## wurtzite AlN with Sc on 25% of the cation sites, (0001) film at 0% biaxial strain, one quasi-random Al36Sc12N48 cell
GGA-PBEsol results
remark: the same calculation in r2SCAN+rVV10 missed its lab check
ion-clamped dielectric constant perpendicular to c: 5.20
ε∞,∥: 5.48

## AlH(acac)(a) → AlH(a) + acac(a) on molybdenum(110), acac: acetylacetonate
optB88-vdW//rev-vdW-DF2 results
remark: this method puts whole depositions too far uphill
ΔEr (each adsorbed species calculated separately): 0.26 eV

## silicon in Fd-3m, Sb on Si's site at the 90° Shockley partial, Burgers vector 1/6⟨112⟩, line along ⟨110⟩, glide plane (111), core structure: glide set, with the double-period reconstruction, one defect per 15.4 Å of line
r²SCAN results
dNN(Sb) at the dislocation core, q = +1: 2.58 Å
Löwdin charge on Sb at the dislocation core in charge state +1: 0.31 e
distance from the dislocation core center to the most stable site, q = +1: 4.1 Å
percentage excess in Voronoi volume, in the pristine core, at its preferred site in charge state +1: 6.6 %

## β-Si3N4(0001) with 6.0 NH2 and 6.0 NH per nm², band of the rock of CH3 bonded to O (mixed with the bend of NH bonded to two Si; 7 modes per cell) at the reacting site after the step N-H* + Hf(OMe)4 → N-Hf(OMe)3* + MeOH, 1.5 nm² cell
GGA-PBEsol results
remark: such values missed their lab check in r2SCAN+rVV10; the product may have lower forms
intensity-weighted band center in the harmonic approximation: 1136 1/cm

## gaseous tris(cyclopentadienyl)lanthanum (LaCp3), C atom (bonded to H, 2 C and La; one of 15 alike), free molecule
r2SCAN+rVV10 results
d(C–H): 1.08 Å
smallest bond length d(C–C): 1.41 Å
upper end of the C–C bond-length range: 1.42 Å
d(C–La): 2.82 Å

## dissociation step *CCHCHCHCHCO → *CHCHCHCHC + *CO on the (111) facet of Rh
RPBE//rev-vdW-DF2 results
activation energy from the adsorbed reactant: 0.62 eV

## reaction Ti(N(CH3)2)2Cl2(g) + 11/3 Al(C2H5)3(g) → Al3Ti(s) + 2/3 AlCl3(g) + 2 CH3NCH2(g) + 11 C2H4(g) + 13/2 H2(g)
RPBE//rev-vdW-DF2 results
remark: this method missed its lab check, putting depositions too far uphill
reaction energy from total electronic energies: 10.60 eV
reaction free energy at 200 °C with each gas at 1 bar: -0.77 eV
reaction free energy at 300 °C with each gas at 1 bar: -2.74 eV
reaction free energy at 400 °C with each gas at 1 bar: -4.70 eV

## Σ41 (443)[1-10] symmetric tilt grain boundary in bcc W
GGA-PBEsol results
remark: not checked against measurements
work of separation (W_sep): 5.24 J m-2

## Mn at the hcp Ru Σ7 (21-30)[0001] symmetric tilt GB, Ru substitutional site, 2.0 Å off the boundary plane, 1 solute/0.61 nm²
r²SCAN results
remark: this method missed its lab check
energy change on moving the solute from a substitutional site in bulk Ru to the segregation site: -0.21 eV

## the gas-phase dissociation SiMe2(NC4H8) → SiMe(NC4H8) + CH3, ligand: pyrrolidino
ωB97M-V//ωB97X-D3(BJ) results
remark: not checked against measurements
bond dissociation energy (BDE) at 0 K: 1.94 eV

## wurtzite Al0.67Sc0.33N with 16.7% B on the cation sublattice, (0001) film, equibiaxial strain +3%, one SQS realization (Al24Sc16B8N48), single polarization domain
r2SCAN+rVV10 results
remark: not checked against measurements
stiffness coefficient C11: 242 GPa
stiffness coefficient C12: 119 GPa
stiffness coefficient C13: 117 GPa
stiffness coefficient C33: 161 GPa
stiffness coefficient C44: 111 GPa

## rupture of the Si–O bond of Si(OSiH3)2(NH2)-OSiH3 (a model cluster for silicon oxynitride) by a water molecule with the aid of H3PO4 in aqueous solution, associative pathway, 3 additional explicit waters, etchant concentration 1 mol/L
ωB97M-V/SMD//B3LYP-D4 results
remark: this method missed its lab check
ΔE‡_elec(gas) contribution to ΔG‡ (25 °C): -53.6 kJ/mol
continuum solvation contribution to ΔG‡ at 25 °C: 4.2 kJ/mol
ZPE contribution to ΔG‡ at 25 °C: 19.0 kJ/mol
ΔH_therm contribution to ΔG‡(25 °C): -2.1 kJ/mol
−TΔS contribution to ΔG‡ at 25 °C: 63.1 kJ/mol